Computed values

formula, system, method, remark, "E_IS − E(site⁰) − E(H2S, gas) [eV]"
normal near-interface C-C bond in model 4 of the polar-face SiO2/4H-SiC stack, "1.1 Å into the 4H-SiC from interface 1, the Si face, (0001), of 4H-SiC against SiO2, total charge 0, reaction: C-C + H2S → C-SH + H-C", HSE06, one path at one site in one model; an end point may not be fully relaxed; not checked against measurements, 1.70